Formula & Symmetry & Case & Theory & Result \\
\hline
Ga5Al2P3Sb4 & R3m & - & PET-OMAD-S (machine-learned potential) & minimum optical phonon frequency ω_min at the Γ point (imaginary modes negative) 28.06 cm-1 \\
YZn3Sb3 & P63/mmc & - & DFT (PBEsol) & minimum optical phonon frequency ω_min at the Γ point (imaginary modes negative) -47.45 cm-1 \\
TaW2MoP4 & P3m1 & - & PET-OMAD-S (machine-learned potential) & minimum optical phonon frequency ω_min at the Γ point (imaginary modes negative) 94.56 cm-1 \\
BaPb3S4 & Cmmm & +0.8% [010] uniaxial strain & DFT (r2SCAN) & minimum optical phonon frequency ω_min at the Γ point (imaginary modes negative) -85.52 cm-1 \\
LaHS2 & P21/m & -1% [100] uniaxial strain & HISS & minimum optical phonon frequency ω_min at the Γ point (imaginary modes negative) 71.25 cm-1 \\
ScCuSe2 & P-421m & at the lattice parameters of ScCuS2 & GAM & minimum optical phonon frequency ω_min at the Γ point (imaginary modes negative) 58.49 cm-1 \\
TiCuZnAl & F-43m & - & SevenNet-l3i5 (machine-learned potential) & minimum optical phonon frequency ω_min at the Γ point (imaginary modes negative) 150.5 cm-1 \\
Fr3CsPt2H4 & Amm2 & +1.5% isotropic strain within the (100) plane & DFT (r2SCAN) & minimum optical phonon frequency ω_min at the Γ point (imaginary modes negative) 18.50 cm-1 \\
Co3Ni & Pm-3m & P = 3 GPa & DFT (PBEsol) & minimum optical phonon frequency ω_min at the Γ point (imaginary modes negative) 189.2 cm-1 \\
ScCa2BiO6 & R3 & [0001]–[11-20] shear strain: +3.38% & DFT (r2SCAN) & minimum optical phonon frequency ω_min at the Γ point (imaginary modes negative) 169.2 cm-1; average high-frequency dielectric constant 4.401; static refractive index n(0) averaged over directions 2.098 \\
Be4Se3O & P-43m & - & DFT (PBEsol) & minimum optical phonon frequency ω_min at the Γ point (imaginary modes negative) 143.8 cm-1; average high-frequency dielectric constant 6.194; static refractive index n(0) averaged over directions 2.489; optical anisotropy Δn (n_e − n_o) 0.000 \\
SnSi3Ge4 & P3m1 & P = 1 GPa & hybrid DFT (HSE06) & minimum optical phonon frequency ω_min at the Γ point (imaginary modes negative) 48.72 cm-1 \\
PbGe3Si & Imm2 & - & DFT (r2SCAN) & minimum optical phonon frequency ω_min at the Γ point (imaginary modes negative) 32.95 cm-1 \\
Rb2NaZnF6 & Fm-3m & - & hybrid DFT (HSE06) & minimum optical phonon frequency ω_min at the Γ point (imaginary modes negative) -444.9 cm-1 \\
CsKLi2O2 & Cm & - & MACE-MPA-0 (machine-learned potential) & minimum optical phonon frequency ω_min at the Γ point (imaginary modes negative) 40.20 cm-1 \\
Rb3GaH6 & Fm-3m & - & DFT (r2SCAN) & minimum optical phonon frequency ω_min at the Γ point (imaginary modes negative) -148.7 cm-1; average high-frequency dielectric constant 3.241; static refractive index n(0) averaged over directions 1.800; optical anisotropy Δn (n_e − n_o) 0.000 \\